Simulation summary

When Co3 Ir4 Pt1 Sr8 (space group R3m) is calculated with r²SCAN (remark: doubtful: it includes the strain energy of another functional's geometry), the energy of mixing from Sr2IrPt and Sr2IrCo in the R3m structure is 2.441 meV/atom.